Compound & Space group & System & Method & Remark & Result \\
\hline
amorphous In-Ga-Zn oxide (In:Ga:Zn = 1:3:6) & - & O atom (bonded to 1 In and 3 Zn; 2.70 Å from the defect) at an O vacancy (charge 0; the missing O was bonded to 1 Ga and 3 Zn; nearest metals Zn at 1.5 Å, Ga at 2.2 Å, Zn at 2.4 Å, Zn at 2.6 Å and Ga at 3.1 Å) & HSE06 on r²SCAN geometries & such values missed their lab check; a learned potential made the glass; it may ionize in a larger cell & electric quadrupole coupling constant C_Q of the O-17 nucleus -4.65 MHz \\
pair of neutral Lu and Pb atoms in vacuum & - & lowest electronic state found, classical scattering, repulsive part of the potential, vs. center-of-mass energy & scalar-relativistic ωB97M-V & not checked against measurements & transport cross section at 100 eV 5.92 Å²; transport cross section at 300 eV 3.83 Å²; transport cross section at 1000 eV 2.24 Å²; transport cross section at 3000 eV 1.31 Å² \\
vapor-phase ligand metathesis of Hf(CH$_3$O)$_4$ with SiH$_2$Cl$_2$ giving Hf(CH$_3$O)$_3$Cl and SiH$_2$ClOCH$_3$ & - & - & transition-state theory with Eckart tunneling on PBE0-D3(BJ)//ωB97X-D3(BJ) & not checked against measurements; overstated, as the saddle lies below the reactants & log10 rate constant (cm3 molecule-1 s-1, 100 °C, high-P limit) -12.5; log10 rate constant (cm3 molecule-1 s-1, 200 °C, high-P limit) -13.1; log10 rate constant (cm3 molecule-1 s-1, 300 °C, high-P limit) -13.4; log10 rate constant (cm3 molecule-1 s-1, 400 °C, high-P limit) -13.6 \\
the reaction MoHCp(CO)3* → MoCp(CO)3* + H* on Mo(110) precovered with 9.1 CO per nm² & - & 1.75 nm² cell & harmonic transition-state theory on RPBE//rev-vdW-DF2 & any barrier to entering the layer is left out; may be too fast, as any rise to the separated fragments isn't counted & base-10 logarithm of the reaction probability per incident gas molecule at 300 °C, if not blocked by the layer -3.5 \\
low-cristobalite SiO$_2$ (101) facet terminated by single silanols at 4.9/nm² & - & surface O atom (bonded to H and Si, and to Ni of the adsorbate; donating an H bond to O; 0.1 Å below the adsorbate-free surface's top heavy atom) beside the adsorbed product of the step O-Ni(acac)* + N2H4 → O-Ni(NHNH2)* + Hacac (earlier: Ni(acac)2 binds at O-H and loses acac as Hacac), adsorption density 0.61 nm⁻² & PBEsol ΔSCF on r²SCAN+rVV10 geometries & its lab check passed, but had no case like this; the product may have lower forms & O 1s binding energy (referenced to the vacuum level of the adsorbate-free surface, calibrated to one measured line) 539.38 eV; ΔBE(O 1s) vs. the substrate peak 1.44 eV \\
4H-silicon carbide & P6$_3$mc & O-Ti pair (O$_{i}$–Ti$_{Si}$), 4H polytype, charge +1, Cs symmetry, local vibrational mode: the highest of 2, mainly a stretch of C-O & HSE06 at r²SCAN's lattice & - & harm. freq. 1249 cm-1 \\
Ge (Fd-3m) with Mg on 3.12% of the Ge sites (1.4×10²¹ cm⁻³) & - & periodic array of neutral dopants, at the undoped r2SCAN lattice, no spin-orbit coupling, conduction band edge taken at L & LAK on r²SCAN geometries & the same calculation in HSE06 missed its lab check & calculated E$_g$(charged) − E$_g$(neutral) for the undoped host with as many holes in jellium 0.014 eV; increase in the optical gap ΔE$_g$,opt (undoped host, equal hole density in jellium) 1.207 eV; optical mass of the pristine host at the same hole density with compensating jellium 0.375 m_e; unscreened plasma energy of the pristine host with as many holes and a uniform compensating background charge 3.17 eV \\
solid In2(C4H7O3)2(Me)4 (C4H7O3 has SMILES COC(=O)C(C)[O-]) & - & molecular crystal, space group P1, 1 formula unit per primitive cell & rev-vdW-DF2 & - & d$_{avg}$(In–O) 2.329 angstrom; d$_{avg}$(In–C) 2.167 angstrom; closest approach of carbon and hydrogen atoms in different molecules 2.78 angstrom; closest approach of oxygen and hydrogen atoms in different molecules 2.59 angstrom; shortest intermolecular H···H distance 2.32 angstrom; closest approach of indium and carbon atoms in different molecules 3.89 angstrom \\
Zn$_2$SnO$_4$ (P$_{4122}$) with 12.5% of the Sn sites occupied by Mo (1.5×10²¹ cm⁻³) & - & periodic dopants in charge state q = 0, undoped lattice parameters from r2SCAN, w/o SOC & r²SCAN & not checked against measurements & calculated undoped band-gap energy E$_{g0}$ 2.006 eV \\
hexagonal tantalum nitride (TaN) & P-62m & vacancy-mediated migration of Hf, substitutional on the Ta site, paired with V_Ta & optB86b-vdW on r²SCAN geometries & not checked against measurements; activation energies built on it missed their lab check & activation energy for migration within the (001) plane 3.57 eV; upper bound on the barrier to 3D long-range migration, E$_m$ 4.18 eV; highest saddle-point energy for solute jumps, relative to the most stable solute–vacancy pair 2.99 eV \\
wurtzite polymorph of Zn$_{0.67}$Mg$_{0.33}$O missing 4.17% of its lattice oxygen with the resulting vacancies uncompensated & - & fully relaxed, one Zn$_{32}$Mg$_{16}$O$_{46}$ SQS, uniform switching through the layered hexagonal (P6_3/mmc) structure & LDA & not checked against measurements & polarization switching barrier 61.5 meV per formula unit; energy of the switched state relative to the initial state, with the dopant sites unchanged -0.3 meV per formula unit; P$_s$ along c (ΔP/2) 85.2 μC cm⁻² \\
bare monoclinic HfO2(-111) & - & O atom (in C3H9OSi; bonded to Si, and to Hf of the surface) of reacted SiMe3(OH) (split into C3H9OSi (on Hf) and H (on O)), coverage 0.76 per nm² & HSE06 ΔSCF on r²SCAN+rVV10 geometries & not checked against measurements; other products may be lower & core-level O 1s binding-energy shift (relative to O bonded to H and Si in gaseous SiMe3(OH)) -2.93 eV \\